Computed values

formula; case; method; remark; core-level Hf 4f7/2 binding-energy shift (relative to the substrate's own line) [eV]
a-HfO2 (6.7 F/nm²); "surface Hf atom (bonded to 6 O, and to Cl of the adsorbate; 3.5 Å below the adsorbate-free surface's top heavy atom) beside reacted Si2Cl6 (split into Cl5FSi2 (with F from the slab, on Hf) and Cl (on Hf)), coverage 0.84 per nm²"; PBEsol ΔSCF on r²SCAN+rVV10 geometries; "its lab check passed, but had no case like this; one small patch, and a learned potential made the glass; the surface is metastable, as it has a lower form; other products may be lower; less sure for a transition metal in a compound"; 0.31